ZnBe3S2Se2 in Cmm2 by r2SCAN => theoretical widest gap near the Fermi level 2.934 eV, theoretical gap between filled and empty levels 2.934 eV
NbAg3S4 in P-43m, Cd substituting for Ag, substituted fraction x = 1/12 by HSE06 => theoretical widest gap near the Fermi level 1.397 eV, theoretical gap between filled and empty levels 0.791 eV, net spin moment of the cell 1 μB, largest spin moment on one atom 0.279 μB
Bi2Sr2O2Te3 in C2/m by DD-r²SCANH => theoretical widest gap near the Fermi level 1.476 eV, theoretical gap between filled and empty levels 1.476 eV
Cd3Mg3S5Se in Pm by HSE06 => theoretical widest gap near the Fermi level 2.534 eV, theoretical gap between filled and empty levels 2.534 eV